Computed values

At the vdW-DF level, Hf2ZrVO8 (space group Cmmm) (ε_biax = -3.6% in the (001) plane, all other strains zero) shows a density of electronic states g(E) within roughly 0.4 eV on either side of the Fermi level of 0.251 states/eV per atom, a spin polarization P close to the Fermi level of 99.14 %, a largest on-site spin moment of 0.957 μ_B, an E_strain of 46.29 meV per atom and an average in-plane stress (tensile positive) of -18.24 GPa. At the PBE+D3(BJ) level, W2V2S5Te3 (space group Cm) (ε_biax = +2.4% in the (100) plane, all other strains zero) shows a density of electronic states g(E) within roughly 0.4 eV on either side of the Fermi level of 0.446 states/eV per atom, an E_strain of 13.43 meV per atom and an average in-plane stress (tensile positive) of 4.568 GPa. According to GGA-PBE, Al5BN3P3 (space group Cm) (at 3 gigapascals) (remark: doubtful) has a density of electronic states g(E) within roughly 0.4 eV on either side of the Fermi level of 0.074 states/eV per atom. At the GGA-PBE level, klockmannite copper(II) selenide ((0001)-plane biaxial strain: +3%) shows a density of electronic states g(E) within roughly 0.4 eV on either side of the Fermi level of 0.429 states/eV per atom, an E_strain of 18.36 meV per atom and an average in-plane stress (tensile positive) of 4.524 GPa.